crystal; space group; case; method; remark; result
(101) surface of α-cristobalite SiO2 with a single-silanol density of 4.9 nm⁻²; -; "Cl atom (in Cl3HfMgO; bonded to Hf; accepting an H bond from O; one of 2 alike) of the adsorbed product of the step Mg-O-H* + HfCl4 → Mg-O-HfCl3* + HCl (earlier: MgCp2 binds at O-H and loses Cp as CpH, then H2O replaces the grafted group's Cp with OH, releasing CpH), coverage 0.61 × 10¹⁴ cm⁻²"; r²SCAN+rVV10; the product may have lower forms; "d(Cl–Hf) 2.36 Å; r(H···A) as hydrogen-bond acceptor from O–H 2.45 Å; height h above the top non-H atom of the adsorbate-free slab 2.1 Å"
indium gallium zinc oxide (ZnInGaO4); R3m; Sc_Zn center; DD-RSH-CAM; "a further charge may be stable; this method missed its lab check"; "highest stable charge state 1 e; minimum stable charge state 0.00 e"
gas-phase reaction Cu(hfac)(vtms) + H2 → CuH(vtms) + Hhfac; -; hfac: hexafluoroacetylacetonato, vtms: vinyltrimethylsilane; r²SCAN-D4//PBE0-D3(BJ); not checked against measurements; heat of reaction at 298 K (ΔH, negative if exothermic) 184.0 kJ mol⁻¹
gas-phase dissociative electron attachment e⁻ + CrO2Me2 → CrO2Me + CH3⁻; -; -; CCSD(T)//ωB97X-D3(BJ); "not checked against measurements; some of this molecule's thresholds have a large triples correction"; E_th (thermochemical, 0 K) 2.53 eV
the gas-phase dissociative electron attachment e⁻ + c-C3H6 → C3H5⁻ (SMILES [CH]1CC1) + H; -; parent molecule: cyclopropane; r²SCAN-D4//ωB97X-D3(BJ); not checked against measurements; E_th (thermochemical, 0 K) 4.22 eV
monoclinic HfO2; P21/c; Fe on Hf's site, net spin 6 μB at charge +2 and 5 μB at charge +1; HISS; "the same atoms are lower as another defect; the spin is unsure; the host itself traps this carrier about as well; this method missed its lab check"; "transition level ε(+2/+1) measured from the VBM 0.76 eV; transition level ε(+2/+1) measured down from the CBM 5.82 eV"
amorphous Al2O3 with 7.2 OH/nm²; -; "reaction C5H7O2* + H2 → Hacac + H* at a full inhibitor layer of acetylacetone (enol) (bound by Hacac + OH* → C5H7O2* + H2O; 3.6 per nm²), 1.11 nm² of surface per supercell"; optB88-vdW//r²SCAN+rVV10; "r2SCAN+rVV10 missed its lab check on layers' densities and losses; one patch of a glass that a learned potential made; the slab has a lower form"; "activation barrier relative to the adsorbed state 1.82 eV; saddle-point energy relative to the isolated reactants 1.64 eV; energy of the adsorbed products relative to the separated reactants 1.59 eV; reaction energy from the separated reactants to the separated products 2.22 eV; desorption energy E_des of the gas-phase product 0.63 eV"
clean (100)-oriented TiN surface; -; "Mo(C6H6)2 adsorbed on a full inhibitor layer of aniline (bound by aniline → C6H6N* + ½ H2; 4.5 per nm²), less one molecule per cell,, 1.78 nm² of surface per supercell"; rev-vdW-DF2//r²SCAN+rVV10; "not checked against measurements; a structure isn't fully relaxed"; adsorption energy for molecular (undissociated) adsorption, negative if favorable -0.62 eV
Al(CH3CH(CH2)CH3)2* + TiF4* → Al(CH3CH(CH2)CH3)2F* + TiF3* on the Al-terminated Al3Ti(110) surface; -; -; rev-vdW-DF2; "this method missed its lab check; the barrier may be too low, as DFT didn't follow the whole path"; activation energy relative to the separately adsorbed reactants 1.14 eV
the gas-phase reaction cyclo[CH(CH(CH3)2)CH2CH2CH(CH3)CH2CH2] → cyclo[CH(CH3)CH2CH2CH(CHCH3)CH2CH2] + CH3; -; -; optB88-vdW//PBE0-D3(BJ); not checked against measurements; ΔH_rxn at 298 K 340.4 kJ mol⁻¹
2H-MoS2 (P63/mmc) with As on 6.25% of the S sites (2.3×10²¹ cm⁻³); -; bulk layered crystal, periodic array of neutral dopants, at the undoped r2SCAN+rVV10 lattice, no spin-orbit coupling; HSE06 on r²SCAN+rVV10 geometries; this method missed its lab check; calculated doping-induced band gap change between the host-like band edges -0.279 eV
gas-phase dissociative electron attachment e⁻ + LaHEt2 → LaHEt⁻ (rearranged) + C2H5; -; -; B2GP-PLYP-D3(BJ)//ωB97X-D3(BJ); not checked against measurements; E_th (thermochemical, 0 K) 1.97 eV